Simulation summary

formula	symmetry	case	theory	remark	result
diamond cubic Si	-	zinc-oxygen pair (Zn<sub>Si</sub>–O<sub>i</sub>), charge 0, C2v symmetry, atom: the defect's O, with 2 Si and 1 Zn as neighbours	r²SCAN	-	on-site force constant (stiffest axis, with all other atoms held) 26.9 eV/Å²; on-site force constant (middle axis, with all other atoms held) 8.93 eV/Å²; on-site force constant (softest axis, with all other atoms held) 2.94 eV/Å²
4H-SiC	-	oxygen-sulfur pair (O<sub>C</sub>–S<sub>C</sub>), 4H polytype, charge +1, C1 symmetry, atom: the defect's O, with 3 Si as neighbours	r²SCAN	a nearby empty level may soften the modes too much; may depend on the cell's size and k-points	on-site force constant (stiffest axis, with all other atoms held) 16.3 eV/Å²; on-site force constant (middle axis, with all other atoms held) 13.2 eV/Å²; on-site force constant (softest axis, with all other atoms held) 6.64 eV/Å²
HfZrO4	Pc	C on O's site next to interstitial H, polar orthorhombic phase, Hf and Zr in alternate (001) planes, charge +1, at a 3-fold site of O, C1 symmetry, atom: the defect's H, with 1 C and 1 Hf as neighbours	r²SCAN	the structure may be metastable in r2SCAN	on-site force constant (stiffest axis, with all other atoms held) 32.2 eV/Å²; on-site force constant (middle axis, with all other atoms held) 5.27 eV/Å²; on-site force constant (softest axis, with all other atoms held) 2.54 eV/Å²; harmonic zero-point energy with H less that with D 88 meV
monoclinic HfO<sub>2</sub>	P2<sub>1</sub>/c	carbon-tungsten pair (C<sub>O</sub>–W<sub>Hf</sub>), charge 0, at a 3-fold site of O, C1 symmetry, atom: the defect's C, with 1 W, 2 Hf and 4 O as neighbours	r²SCAN	-	on-site force constant (stiffest axis, with all other atoms held) 52.3 eV/Å²; on-site force constant (middle axis, with all other atoms held) 15.2 eV/Å²; on-site force constant (softest axis, with all other atoms held) 5.76 eV/Å²
beta-Si<sub>3</sub>N<sub>4</sub>	-	carbon-carbon pair (C<sub>Si</sub>–C<sub>Si</sub>), charge -4, C1 but nearly Cs symmetry, atom: the defect's C nearest to N, with 1 N and 1 C as neighbours	r²SCAN	the structure may be metastable in r2SCAN; further local modes may be missing	on-site force constant (stiffest axis, with all other atoms held) 151.7 eV/Å²; on-site force constant (middle axis, with all other atoms held) 10.5 eV/Å²; on-site force constant (softest axis, with all other atoms held) 7.59 eV/Å²
α-Al2O3	R-3c	N on O's site, charge -1, C2 symmetry, atom: the defect's N, with 4 Al as neighbours	r²SCAN	-	on-site force constant (stiffest axis, with all other atoms held) 38.5 eV/Å²; on-site force constant (middle axis, with all other atoms held) 31.0 eV/Å²; on-site force constant (softest axis, with all other atoms held) 16.6 eV/Å²
low quartz (SiO<sub>2</sub>)	-	aluminum-copper pair (Al<sub>Si</sub>–Cu<sub>i</sub>), charge 0, C1 symmetry, atom: the defect's Al, with 4 O as neighbours	r²SCAN	-	on-site force constant (stiffest axis, with all other atoms held) 40.0 eV/Å²; on-site force constant (middle axis, with all other atoms held) 30.5 eV/Å²; on-site force constant (softest axis, with all other atoms held) 21.3 eV/Å²